DFT results

| Crystal | Symmetry | System | Theory | Remark | Highest stable charge [e] | Lowest stable charge [e] |
|---|---|---|---|---|---|---|
| MgO | Fm-3m | Sc on Mg's site next to a vacancy of Mg | HSE06 | shallow levels aren't counted | 2 | -1 |